Calculated properties

single Mn atom adsorbed on Ag(100)
functional: r2SCAN+rVV10
minimum adatom–Ag distance in the ground-state adsorption geometry: 2.70 Å
vertical distance above the outermost atom of the clean surface, at the minimum-energy site: 1.73 Å
net Bader charge at the lowest-energy adsorption site: 0.57 e
absolute value of the Hirshfeld-projected spin moment on the adatom, most stable site: 4.98 μB